Q: What does r²SCAN+rVV10 give for Cs<sub>2</sub>SiCl<sub>5</sub>F (space group #107)?
A: The distance to the next valence band is 0.15 eV.

Task: estimate the r²SCAN+rVV10 result for C12H13N3O (space group P-1).
Answer: elastic constant (C44) 5.7 GPa, elastic constant (C55) 8.5 GPa, elastic constant (C66) 8.2 GPa, elastic constant (C14) -2.5 GPa, elastic constant (C15) 4.3 GPa and elastic constant (C16) -2.4 GPa